At the r²SCAN level, Ra$_5$Ag$_{10}$HfGe$_4$S$_{20}$ (space group I222) shows an E$_{form}$ of -1.0 eV/atom.

According to r²SCAN, Zr$_7$RhInAl (space group P4/mmm) has an E$_{form}$ of -0.4 eV/atom.

At the r²SCAN level, Ni$_2$Pd$_4$Cu$_3$In$_3$ (space group P4/mmm) shows an E$_{form}$ of -0.2 eV/atom.

At the r²SCAN level, Li$_3$La$_4$ZnSbO$_4$Te$_3$ (space group Cm) shows an E$_{form}$ of -2.3 eV/atom.